Computed values

Q: What does HSE06 with r2SCAN's spin-orbit shift give for a vertical SnS/In2Se3-tet heterostructure of monolayers?
A: The calculated band gap E_g of In₂Se₃-tet is 1.50 eV and the calculated band gap E_g of SnS is 2.13 eV.

Task: estimate the HSE06 with r2SCAN's spin-orbit shift result for a vertical BiClTe/antimonene heterostructure of monolayers.
Answer: calculated band gap E_g of antimonene 1.47 eV and calculated band gap E_g of BiClTe 1.54 eV

Task: estimate the HSE06 with r2SCAN's spin-orbit shift result for a vertical SnS/BiI₃ heterostructure of monolayers.
Answer: calculated band gap E_g of BiI₃ 2.16 eV and calculated band gap E_g of SnS 2.13 eV

Q: What does HSE06 with r2SCAN's spin-orbit shift give for BiBrTe on PtTeSe?
A: The calculated band gap E_g of PtTeSe is 1.13 eV and the calculated band gap E_g of BiBrTe is 1.41 eV.

Q: What does HSE06 with r2SCAN's spin-orbit shift give for a vertical ZrNCl/ZrSe₂ heterostructure of monolayers?
A: The calculated band gap E_g of ZrSe₂ is 1.08 eV and the calculated band gap E_g of ZrNCl is 2.88 eV.

Task: estimate the HSE06 with r2SCAN's spin-orbit shift result for a vertical MgBr₂/Mo₀.₂₅W₀.₇₅Se₂ heterostructure of monolayers.
Answer: calculated band gap E_g of Mo₀.₂₅W₀.₇₅Se₂ 1.74 eV and calculated band gap E_g of MgBr₂ 5.90 eV

Task: estimate the HSE06 with r2SCAN's spin-orbit shift result for a vertical ZrSe₂/HfSeS heterostructure of monolayers.
Answer: calculated band gap E_g of HfSeS 1.41 eV and calculated band gap E_g of ZrSe₂ 1.08 eV

Task: estimate the HSE06 with r2SCAN's spin-orbit shift result for PtSe2 on MoS2.
Answer: calculated band gap E_g of MoS₂ 2.07 eV and calculated band gap E_g of PtSe₂ 1.74 eV

Task: estimate the HSE06 with r2SCAN's spin-orbit shift result for a vertical GeH/InSe heterostructure of monolayers.
Answer: calculated band gap E_g of InSe 2.39 eV and calculated band gap E_g of GeH 1.95 eV

Task: estimate the HSE06 with r2SCAN's spin-orbit shift result for a vertical CaI₂/SnSe₂ heterostructure of monolayers.
Answer: calculated band gap E_g of SnSe₂ 1.45 eV and calculated band gap E_g of CaI₂ 4.65 eV

Q: What does HSE06 with r2SCAN's spin-orbit shift give for Sb2Te3 on MoTe2?
A: The calculated band gap E_g of MoTe₂ is 1.37 eV and the calculated band gap E_g of Sb₂Te₃ is 0.718 eV.

Q: What does HSE06 with r2SCAN's spin-orbit shift give for a vertical MoSe₂/PtTeSe heterostructure of monolayers?
A: The calculated band gap E_g of PtTeSe is 1.13 eV and the calculated band gap E_g of MoSe₂ is 1.79 eV.

Q: What does HSE06 with r2SCAN's spin-orbit shift give for arsenene on MoS2?
A: The calculated band gap E_g of MoS₂ is 2.07 eV and the calculated band gap E_g of arsenene is 2.12 eV.

Q: What does HSE06 with r2SCAN's spin-orbit shift give for a vertical PtTe₂/GeS heterostructure of monolayers?
A: The calculated band gap E_g of GeS is 2.38 eV and the calculated band gap E_g of PtTe₂ is 0.646 eV.

Q: What does HSE06 with r2SCAN's spin-orbit shift give for a vertical CaI₂/In2Se3-oct heterostructure of monolayers?
A: The calculated band gap E_g of In₂Se₃-oct is 1.50 eV and the calculated band gap E_g of CaI₂ is 4.65 eV.

Task: estimate the HSE06 with r2SCAN's spin-orbit shift result for a vertical MoTeSe/PtSeTe heterostructure of monolayers.
Answer: calculated band gap E_g of PtSeTe 1.13 eV and calculated band gap E_g of MoTeSe 1.59 eV